First-principles data

According to RPBE, interstitial H at the Σ3 (111)[1-10] symmetric tilt grain boundary in bcc Mo (one H atom per 0.17 nm² of boundary, pulled along its normal at 0 K with the lateral lattice held, 30-site bicrystal 4.5 Å across at its narrowest with boundaries 14 Å apart, strain counted from the clean bicrystal's length, tension positive) has a stress along the loading direction at 0% strain of -2.8 GPa, a stress along the loading direction at 3% strain of 6.8 GPa, a stress along the loading direction at 6% strain of 14.6 GPa, a stress along the loading direction at 9% strain of 20.5 GPa, a stress along the loading direction at 12% strain of 25.0 GPa and a stress along the loading direction at 15% strain of 28.5 GPa.
According to DFT-PBEsol, Sb substituting for Cu at the Σ5 (210)[001] symmetric tilt grain boundary in fcc Cu (one Sb atom per 0.14 nm² of boundary, pulled along its normal at 0 K with the lateral lattice held, 30-site bicrystal 3.6 Å across at its narrowest with boundaries 12 Å apart, strain counted from the clean bicrystal's length, tension positive) has a stress along the loading direction at 18% strain of 14.1 GPa, a stress along the loading direction at 19.5% strain of 14.8 GPa and a stress along the loading direction at 20.25% strain of 15.1 GPa.